According to r2SCAN+rVV10, potassium tetrachloroborate (P2_1/m) has an electron effective mass along a direction 2° from [101] of 0.61 m₀, an effective electron mass in the b direction of 0.64 m₀ and a m_e* along [10−1] of 0.66 m₀.